Simulation summary

transition-state theory on rev-vdW-DF2//r2SCAN+rVV10 gives the reaction HfCp(NMe2)3 → C11H22HfN3* + H* (by C-H scission; HfCp(NMe2)3 = (cyclopentadienyl)tris(dimethylamido)hafnium) at a full inhibitor layer of trimethoxy(propyl)silane (bound by Si(nPr)(OMe)3 → SiC5H13O2* + CH2O* + ½ H2; 2.0 per nm²) on bare W(110) (1.48 nm² cell, gas at 10 Pa) (remark: not checked against measurements; a product has no bond to the surface, and might desorb; assumes that the H is carried off; the inhibitors move aside, over an unknown barrier; with estimated vibrations) a log₁₀ of the net reaction rate per surface site (s⁻¹) at 150 °C, side reactions ignored of -17.4, a log₁₀ of the net reaction rate per surface site (s⁻¹) at 250 °C, side reactions ignored of -15.4 and a log₁₀ of the net reaction rate per surface site (s⁻¹) at 350 °C, side reactions ignored of -14.1.
transition-state theory on ωB97M-V//r2SCAN+rVV10 predicts that the reaction Ru(tmm)(CO)3 → Ru(tmm)(CO)2* + CO (Ru(tmm)(CO)3 = tricarbonyl(trimethylenemethane)ruthenium) at a full inhibitor layer of benzenethiol (bound by PhSH + NH2* → C6H5S* + NH3; 3.4 per nm²), less one molecule per cell, on amorphous Si3N4 with 4.3 NH2 and 4.3 NH per nm² (1.16 nm² cell, gas at 10 Pa) (remark: not checked against measurements; an unconfirmed saddle; its edge-sharing tetrahedra may be unusually reactive; one patch of a glass that a learned potential made; the slab has a lower form; with estimated vibrations) has a log₁₀ of the net reaction rate per surface site (s⁻¹) at 150 °C, side reactions ignored of -21.1, a log₁₀ of the net reaction rate per surface site (s⁻¹) at 250 °C, side reactions ignored of -17.1 and a log₁₀ of the net reaction rate per surface site (s⁻¹) at 350 °C, side reactions ignored of -14.4.
transition-state theory on HSE06-D3(BJ)//r2SCAN+rVV10 gives the reaction Si-H* + RuCpEt(CO)2 → Si-Et* + RuH(C5H5)(CO)2 (RuCpEt(CO)2 = dicarbonyl(cyclopentadienyl)(ethyl)ruthenium) on Si(100)-(2×1), with one H on each dimer atom (1.18 nm² cell, gas at 10 Pa) (remark: r2SCAN+rVV10 missed its lab check on sticking probabilities; a lower path may exist; with estimated vibrations) a log₁₀ of the net reaction rate per surface site (s⁻¹) at 150 °C, side reactions ignored of -19.7, a log₁₀ of the net reaction rate per surface site (s⁻¹) at 250 °C, side reactions ignored of -16.1, a log₁₀ of the net reaction rate per surface site (s⁻¹) at 350 °C, side reactions ignored of -13.6 and a log₁₀ of the net reaction rate per surface site (s⁻¹) at 450 °C, side reactions ignored of -11.8.
transition-state theory on r2SCAN+rVV10 gives the reaction O-H* + MoO2Br2 → O-MoO2Br* + HBr on amorphous Al2O3 with 7.2 OH per nm² (1.11 nm² cell, gas at 10 Pa) (remark: this method missed its lab check on sticking probabilities; includes a surface proton's move; one patch of a glass that a learned potential made; other bonds change too; the slab has a lower form) a log₁₀ of the net reaction rate per surface site (s⁻¹) at 150 °C, side reactions ignored of 4.2, a log₁₀ of the net reaction rate per surface site (s⁻¹) at 250 °C, side reactions ignored of 4.1, a log₁₀ of the net reaction rate per surface site (s⁻¹) at 350 °C, side reactions ignored of 4.1 and a log₁₀ of the net reaction rate per surface site (s⁻¹) at 450 °C, side reactions ignored of 4.1.
transition-state theory on rev-vdW-DF2//r2SCAN+rVV10 gives the reaction O-H* + Hf(MeCp)2Me(OMe) → O-Hf(MeCp)2Me* + MeOH (Hf(MeCp)2Me(OMe) = methoxo(methyl)bis(methylcyclopentadienyl)hafnium) at a full inhibitor layer of trimethoxy(propyl)silane (bound by Si(nPr)(OMe)3 + H* → SiC5H13O2* + CH4O; 2.5 per nm²), less one molecule per cell, on non-crystalline HfO<sub>2</sub> with 6.7 surface OH groups per square nanometer (in-plane cell area 1.19 nm², pressure of the gas 10 Pa) (remark: not checked against measurements; from a constrained structure, not a true saddle; one patch of a glass that a learned potential made; the products lie above the transition state; the separated products may be too high; with estimated vibrations) a log₁₀ of the net reaction rate per surface site (s⁻¹) at 150 °C, side reactions ignored of -14.6, a log₁₀ of the net reaction rate per surface site (s⁻¹) at 250 °C, side reactions ignored of -12.6 and a log₁₀ of the net reaction rate per surface site (s⁻¹) at 350 °C, side reactions ignored of -11.2.
transition-state theory on r2SCAN+rVV10 gives the reaction O-H* + InMe3 → O-InMe2* + CH4 (InMe3 = trimethylindium) at a full inhibitor layer of (dimethylamino)trimethylsilane (bound by SiMe3(NMe2) + H* → SiC3H9* + C2H7N; 2.8 per nm²) on amorphous SiO2 with 4.1 OH per nm² (1.45 nm² cell, gas at 10 Pa) (remark: not checked against measurements; one patch of a glass that a learned potential made; the slab has a lower form; with estimated vibrations) a log₁₀ of the net reaction rate per surface site (s⁻¹) at 150 °C, side reactions ignored of -9.7, a log₁₀ of the net reaction rate per surface site (s⁻¹) at 250 °C, side reactions ignored of -8.4 and a log₁₀ of the net reaction rate per surface site (s⁻¹) at 350 °C, side reactions ignored of -7.5.
transition-state theory on rev-vdW-DF2//r2SCAN+rVV10 predicts that the reaction [C2H5O]* + Hf(NMe2)4 → NMe2* + [C2H5O]Hf(NMe2)3 (Hf(NMe2)4 = tetrakis(dimethylamido)hafnium) at a full inhibitor layer of ethanol (bound by EtOH → C2H5O* + ½ H2; 5.7 per nm²), less one molecule per cell, on clean (0001) facet of Ru (in-plane cell area 1.57 nm², pressure of the gas 10 Pa) (remark: not checked against measurements; from a constrained structure, not a true saddle; the separated products may be too high; the top may be a constrained point on the way into the layer; with estimated vibrations) has a log₁₀ of the net reaction rate per surface site (s⁻¹) at 150 °C, side reactions ignored of -16.9, a log₁₀ of the net reaction rate per surface site (s⁻¹) at 250 °C, side reactions ignored of -14.9 and a log₁₀ of the net reaction rate per surface site (s⁻¹) at 350 °C, side reactions ignored of -13.6.
transition-state theory on optB88-vdW//r2SCAN+rVV10 predicts that the reaction O-H* + HfCl4 → O-HfCl3* + HCl at a full inhibitor layer of butanethiol (bound by BuSH + OH* → C4H9S* + H2O; 3.1 per nm²), less one molecule per cell, on non-crystalline Ta<sub>2</sub>O<sub>5</sub> with 4.7 surface OH groups per square nanometer (in-plane cell area 1.27 nm², pressure of the gas 10 Pa) (remark: not checked against measurements; an unconfirmed saddle; one patch of a glass that a learned potential made; the separated products may be too high; the slab has a lower form; with estimated vibrations) has a log₁₀ of the net reaction rate per surface site (s⁻¹) at 150 °C, side reactions ignored of 3.6, a log₁₀ of the net reaction rate per surface site (s⁻¹) at 250 °C, side reactions ignored of 4.1 and a log₁₀ of the net reaction rate per surface site (s⁻¹) at 350 °C, side reactions ignored of 4.1.